Calculated properties

When the (100) surface of CsPrBr4 (P4/nbm) (against: GaAs) is calculated with band alignment (HSE06, as a correction to r2SCAN+rVV10) (remark: about 1.3 eV more on a face of like energy; 4f levels left out), the barrier for electrons from GaAs by HSE06 at the most stable face is -0.34 eV and the limiting barrier from GaAs by HSE06 is -0.34 eV. We ran band alignment (HSE06, as a correction to r2SCAN+rVV10) on a (10-14) slab of dysprosium lutetium copper oxide DyLuCu2O4 (R-3m, #166) (against: GaAs) (remark: 4f levels left out) and found that its barrier for electrons from GaAs by HSE06 at the most stable face is 2.43 eV, its barrier for holes from GaAs by HSE06 at the most stable face is 0.07 eV and its limiting barrier from GaAs by HSE06 is 0.07 eV. We ran band alignment (HSE06, as a correction to r2SCAN+rVV10) on the CsPrTeCl2 (101) surface (Pnma, #62) (against: GaAs) (remark: 4f levels left out) and found that its barrier for electrons from GaAs by HSE06 at the most stable face is 1.19 eV, its barrier for holes from GaAs by HSE06 at the most stable face is -0.02 eV and its limiting barrier from GaAs by HSE06 is -0.02 eV. When a (10-14) slab of lutetium yttrium copper oxide LuYCu2O4 (R-3m, #166) (against: GaAs) is calculated with band alignment (HSE06, as a correction to r2SCAN+rVV10), the barrier for electrons from GaAs by HSE06 at the most stable face is 2.49 eV, the barrier for holes from GaAs by HSE06 at the most stable face is 0.05 eV and the limiting barrier from GaAs by HSE06 is 0.05 eV. When the GaOCl (010) surface (Pca21, #29) (against: GaAs) is calculated with band alignment (HSE06, as a correction to r2SCAN+rVV10), the barrier for electrons from GaAs by HSE06 at the most stable face is -0.97 eV, the barrier for holes from GaAs by HSE06 at the most stable face is 3.70 eV and the limiting barrier from GaAs by HSE06 is -0.97 eV.